First-principles data

α-cristobalite SiO2(101) with 4.9 single silanols per nm², C atom (bonded to H, 2 C and Sc; C-C 1.41 Å, C-Sc 2.49 Å; one of 10 alike) of intact adsorbed ScCp3, coverage 0.61 per nm²
functional: HSE06 ΔSCF on r2SCAN+rVV10 geometries
remark: its lab check passed, but had no case like this; partly dissociated, with a bond stretched by over 18%
core-level C 1s binding energy (from the vacuum level of the adsorbate-free surface, calibrated to one measured line): 289.38 eV